r²SCAN gives the (100) facet of H2 In1 O5 P1 (space group P-1) (10.4 Å slab) an electron affinity (EA) of 4.54 eV.
rev-vdW-DF2 predicts that Sb2S2Te (space group R-3m) has a conduction-band effective mass of 0.14 m_e.